DFT results

With r2SCAN+rVV10, we obtain for TlIn5GaO9F3 (P1) a formation enthalpy of -1.99 eV atom⁻¹. Calculations on ordered Sc₀.₂₅Ga₀.₇₅N (Cmcm, no. 63) with DFT-HSE06 yield a formation enthalpy of -0.79 eV atom⁻¹. With DFT-r2SCAN, we obtain for intermetallic LuW₂Mo (P4/nmm, no. 129) a formation enthalpy of 0.09 eV atom⁻¹. Calculations on C49 titanium digermanide with DFT-r2SCAN yield a formation enthalpy of -0.40 eV atom⁻¹.